According to r²SCAN+rVV10, Pt(001) on YF3(001) (β-YF3 structure) has an interfacial spacing d of 2.21 Å.

According to r²SCAN+rVV10, platinum(001) deposited on Sr-terminated strontium hafnate (101) has an interfacial spacing d of 2.41 Å.

According to r²SCAN+rVV10, rhodium(001) deposited on quartz-structured silica(0001) has an interfacial spacing d of 3.07 Å.

At the r²SCAN+rVV10 level, rhodium(001) deposited on Ti-terminated lead titanate (100) shows an interfacial spacing d of 1.72 Å.

According to r²SCAN+rVV10, tantalum(110) deposited on Hf-terminated strontium hafnate (101) has an interfacial spacing d of 2.24 Å.

According to r²SCAN+rVV10, Rh(001) on CuAlO2(01−12) (delafossite structure) has an interfacial spacing d of 1.76 Å.

At the r²SCAN+rVV10 level, iridium(001) deposited on La-terminated lanthanum oxyorthosilicate (010) shows an interfacial spacing d of 2.09 Å.

At the r²SCAN+rVV10 level, tungsten(110) deposited on magnesium gallate (001) shows an interfacial spacing d of 2.01 Å.